DFT-HSE06 predicts that Rh in an interstitial position in alpha-GaN (charge +2, spin 1/2, about Cs symmetry, nucleus: N with 4 Ga at 1.94 to 2.06 Å and 1 Rh at 2.28 Å, 2.28 Å from the atom with the most spin) has a ¹⁴N A-tensor eigenvalue of smallest magnitude of 34.3 MHz, a ¹⁴N A-tensor eigenvalue of intermediate magnitude of 34.3 MHz, a largest-magnitude principal component of the nitrogen-14 hyperfine interaction of 49.5 MHz and a core-polarization contribution to the ¹⁴N isotropic hyperfine coupling constant of -4.59 MHz. DFT-HSE06 predicts that Cr on Al's site in wurtzite AlN (space group P63mc) (charge -1, spin 2, about C3v symmetry, nucleus: N with 4 Al at 1.87 to 1.90 Å, 4.8 Å from the atom with the most spin, mean of 6 alike) has a ¹⁴N A-tensor eigenvalue of smallest magnitude of 0.32 MHz, a ¹⁴N A-tensor eigenvalue of intermediate magnitude of 0.33 MHz, a largest-magnitude principal component of the nitrogen-14 hyperfine interaction of 0.57 MHz and a core-polarization contribution to the ¹⁴N isotropic hyperfine coupling constant of -0.03 MHz.